DFT results

We ran r2SCAN+rVV10 on the thallium silver cadmium telluride TlAgCdTe3 (Cm) and found that its rigidity modulus is 12 GPa and its elastic modulus is 33 GPa. When the (021) surface of rubidium bismuth zinc telluride RbBiZnTe3 (Cmcm) is calculated with r2SCAN+rVV10, the E_surf is 0.34 J/m^2. We ran HSE06 on As1 Mg1 P1 Sn1 (I212121) and found that its computed lowest direct bandgap is 1.68 eV, its computed band-gap energy (incl. SOC) is 1.62 eV, its density ρ is 3.94 g/cm3 and its formation energy ΔEcp relative to the most competing phases is 4 meV per atom. When a neutral Zr vacancy in Sr4Zr3O10 (Pbca) (Zr-rich) is calculated with r²SCAN, the E_form is 15.67 eV. We ran r²SCAN on Y2PtS (Cmcm) and found that its density ρ is 7.64 g/cm3, its formation energy ΔEcp relative to the most competing phases is 4 meV per atom, its cohesive energy per atom is 6.02 eV/atom and its D(EF) is 0.45 per eV per atom. When Y on Ge's site in Ge4Se9 (Pca21) is calculated with r2SCAN+rVV10, against HSE06's band edges, the donor energy level below the bottom of the conduction band is 1.81 eV, the acceptor level above the VBM is 0.79 eV, the deepest defect transition level, from the nearer of the VBM and CBM is 0.79 eV, the defect PL peak position is 1.31 eV and the classical barrier for nonradiative carrier capture is 2.44 eV. We ran r²SCAN on Nb2MoRu (Fm-3m) and found that its density ρ is 9.82 g/cm3, its formation energy ΔEcp relative to the most competing phases is -31 meV per atom, its cohesive energy per atom is 6.48 eV/atom and its D(EF) is 0.43 per eV per atom. We ran HSE06+D3 on As1 Ge3 Li1 Te5 (R3m) and found that its computed lowest direct bandgap is 0.72 eV, its computed band-gap energy (incl. SOC) is 0.34 eV, its density ρ is 6.33 g/cm3 and its formation energy ΔEcp relative to the most competing phases is 21 meV per atom. We ran r²SCAN on the magnesium titanium nitride MgTi4N5 (I4/m) and found that its density ρ is 5.01 g/cm3, its formation energy ΔEcp relative to the most competing phases is -2 meV per atom, its cohesive energy per atom is 6.25 eV/atom and its D(EF) is 0.26 per eV per atom. When Cu in an interstitial position (Cu_{i}) in ordered Mg0.25Cd0.75Te (P-43m) is calculated with r2SCAN+rVV10, the binding energy (BE) of one additional Cu atom is -2.28 eV, the relaxation volume of one Cu interstitial is 18.5 Å³ and the net cell magnetic moment change ΔM for one added Cu atom is 0.00 Bohr magnetons. We ran r²SCAN on ordered Hf0.125Zr0.875 (Immm) and found that its bulk modulus B is 96 GPa. We ran r2SCAN+rVV10 on the indium bismuth antimonide In2BiSb (P-4m2) and found that its net magnetization is 0.00 μB/atom. When bismuth iridate pyrochlore is calculated with r²SCAN, the density ρ is 11.00 g/cm3, the formation energy ΔEcp relative to the most competing phases is -11 meV per atom, the cohesive energy per atom is 4.60 eV/atom and the D(EF) is 0.37 per eV per atom. We ran r²SCAN on the (31-1) surface of barium zirconium sulfide Ba2Zr3S8 (C2/m) and found that its valence band maximum below the vacuum level is 5.91 eV. We ran r2SCAN+rVV10 on Bi3InS6 (P21/m) and found that its ΔHf is -0.51 eV/atom. We ran DD-r2SCANH with spin-orbit coupling on the aluminum bismuth arsenide Al8BiAs7 (F-43m) and found that its computed Eg is 1.21 eV. We ran r²SCAN on Cu in dilute solid solution in zirconium carbide Zr3C (R-3m) and found that its dissolution energy of copper is 0.46 eV, its enthalpy of solution of Cu at saturation is 0.85 eV, its change in crystal volume on incorporating a single copper impurity is -7.4 Å³ and its excess of the dissolution enthalpy at saturation over its element-referenced value is 0.39 eV. We ran RPBE on the (211) surface of MgCuZn (Imma) (remark: on (211), next to Cu) and found that its activation barrier Ea for dissociating gaseous H2 on the surface, calculated with the RPBE functional is 0.64 eV and its RPBE energy of the H2 dissociation transition state relative to the gas-phase molecule and clean surface is 0.64 eV. We ran the study of a defect in HSE06 (on r2SCAN+rVV10's structures) on H in an interstitial position (H_{i}) in cesium lithium zirconium sulfide Cs2Li2ZrS4 (C222) and found that its defect acceptor ionization energy EA − EV calculated with HSE06 is 2.26 eV, its ionisation energy of the defect's deepest level with respect to the nearer band edge (HSE06) is 1.66 eV and its HSE06 donor ionisation energy of interstitial hydrogen (level below EC) is 1.66 eV. We ran HSE06 on the calcium cadmium aluminum oxide Ca15CdAl24O52 (R3m) and found that its computed band-gap energy (incl. SOC) is 5.35 eV. When the (10-10) surface of Li-Au-Ga compound LiAu3Ga3 (R-3) is calculated with r²SCAN, the work function is 4.28 eV. When Cu1 P1 S1 (Pnma) is calculated with derived from HSE06, and from the study of doping limits (r2SCAN, against HSE06's band edges), the doping-limit window width is 2.28 eV. We ran an optimally tuned hybrid (PBE-based) on Bi1 Ca1 I1 S2 (C2/m) and found that its tuned fraction of short-range exact exchange is 46.8 % and its quadratic spread of the Wannier function used to tune the functional is 2.86 Å². When BiTe (P-3m1) is calculated with r2SCAN+D4, the equilibrium crystal shape (ECS) elongation is 1, the Wulff shape flatness is 3.27, the Wulff area ratio A_{hkl}/A_total for the dominant form is 60 %, the weighted surface energy of the Wulff shape is 0.25 J/m^2, the E_form (5 nm NP) is -0.135 eV/atom and the particle sphericity from the Wulff construction is 0.73.